With MACE-MPA-0 (machine-learned potential), we obtain for BaLu2O4 [Cmcm] a lowest optical phonon frequency at Γ (imaginary shown as negative) of 41.08 cm-1.
With PET-OMat-S (machine-learned potential), we obtain for wurtzite ZnO [P63mc] a lowest optical phonon frequency at Γ (imaginary shown as negative) of 96.74 cm-1.
With DFT-r2SCAN, we obtain for Hf2Cr3Mn [R-3m] (ε_[11-20] = +2.4%, uniaxial) a lowest optical phonon frequency at Γ (imaginary shown as negative) of 156.1 cm-1.
With DFT-PBEsol, we obtain for Pb4MgSe5 [R-3m] a lowest optical phonon frequency at Γ (imaginary shown as negative) of 33.98 cm-1, an average κ_L at room temperature of 1.018 W/mK, an in-plane (⊥ c) lattice thermal conductivity at room temperature of 0.998 W/mK, a lattice contribution to the c-axis thermal conductivity at room temperature of 1.058 W/mK and a Tr(κ_L)/3 at room temperature with zero isotopic mass variance of 1.020 W/mK.
Calculations on Cd2SnSiAs4 [I-42m] with DFT-r2SCAN yield a lowest optical phonon frequency at Γ (imaginary shown as negative) of 49.37 cm-1.
Calculations on CsPdCl3 [C2/m] with DFT-PBEsol yield a lowest optical phonon frequency at Γ (imaginary shown as negative) of 24.58 cm-1, an average high-frequency dielectric constant of 3.278 and a static refractive index n(0) averaged over directions of 1.811.
Calculations on Ga3AlN4 [I-42m] with DFT-r2SCAN yield a lowest optical phonon frequency at Γ (imaginary shown as negative) of 209.4 cm-1, an average κ_L at room temperature of 118.3 W/mK, an in-plane (⊥ c) lattice thermal conductivity at room temperature of 118.8 W/mK, a lattice contribution to the c-axis thermal conductivity at room temperature of 117.4 W/mK and a Tr(κ_L)/3 at room temperature with zero isotopic mass variance of 129.8 W/mK.
With DFT-PBEsol, we obtain for Pt3InSb [P-6m2] a lowest optical phonon frequency at Γ (imaginary shown as negative) of 23.16 cm-1.
With DFT-PBEsol, we obtain for Nb3AlC [Pm-3m] a lowest optical phonon frequency at Γ (imaginary shown as negative) of 169.0 cm-1.
Calculations on Rb2AuCl [Cmcm] (ε_[010] = -2.4%, uniaxial) with DFT-r2SCAN yield a lowest optical phonon frequency at Γ (imaginary shown as negative) of 22.50 cm-1.
Calculations on Hf5Si [R32] (keeping the Ti5Si lattice) with DFT-PBEsol yield a lowest optical phonon frequency at Γ (imaginary shown as negative) of 79.49 cm-1.
Calculations on Cs2AgAuTe2 [P-6m2] with DFT-r2SCAN yield a lowest optical phonon frequency at Γ (imaginary shown as negative) of 31.17 cm-1.
With DFT-PBEsol, we obtain for Cs3RbBr4 [Cmmm] (ε_[001] = +3%, uniaxial) a lowest optical phonon frequency at Γ (imaginary shown as negative) of 23.63 cm-1, an average high-frequency dielectric constant of 2.630 and a static refractive index n(0) averaged over directions of 1.622.
With r²SCAN+rVV10, we obtain for ZrTaSe3Te [P3m1] (under an applied pressure of 4 GPa) a lowest optical phonon frequency at Γ (imaginary shown as negative) of 25.73 cm-1.
Calculations on NiCu3Mg2 [P-3m1] (keeping the NiCu3Al2 lattice) with PET-OMat-S (machine-learned potential) yield a lowest optical phonon frequency at Γ (imaginary shown as negative) of 60.36 cm-1.
With MACE-MPA-0+D3(BJ) (machine-learned potential), we obtain for Cs3BO3 (cesium orthoborate) [P63/m] a lowest optical phonon frequency at Γ (imaginary shown as negative) of 42.85 cm-1.
With r²SCAN+D3(BJ), we obtain for Ga4TeS3 [P3m1] (-1.5% (0001) biaxial strain) a lowest optical phonon frequency at Γ (imaginary shown as negative) of 20.24 cm-1.
With PET-MAD-S 1.6 (machine-learned potential), we obtain for Zr2ZnGa3 [R-3m] a lowest optical phonon frequency at Γ (imaginary shown as negative) of 84.59 cm-1.
With DFT-r2SCAN, we obtain for SrSnSb2O8 [C2/m] a lowest optical phonon frequency at Γ (imaginary shown as negative) of -47.78 cm-1, an average high-frequency dielectric constant of 3.493 and a static refractive index n(0) averaged over directions of 1.869.
Calculations on kesterite CZGS [I-4] ((100) in-plane biaxial strain of +3%, no out-of-plane cell relaxation) with DFT-HSE06 yield a lowest optical phonon frequency at Γ (imaginary shown as negative) of 74.81 cm-1.
Calculations on ZrRhPtAu [Pmmm] with PET-MAD-S 1.6 (machine-learned potential) yield a lowest optical phonon frequency at Γ (imaginary shown as negative) of 97.37 cm-1.
With DFT-HSE06, we obtain for ZrRh2Au [P4/mmm] (keeping the ZrRh2Cu lattice) a lowest optical phonon frequency at Γ (imaginary shown as negative) of 140.6 cm-1.
Calculations on HfTa2Nb2 [C2/m] with PET-OMAD-S (machine-learned potential) yield a lowest optical phonon frequency at Γ (imaginary shown as negative) of 67.03 cm-1.
Calculations on Pt2AuIn [P4/mmm] with DFT-PBEsol yield a lowest optical phonon frequency at Γ (imaginary shown as negative) of 90.47 cm-1.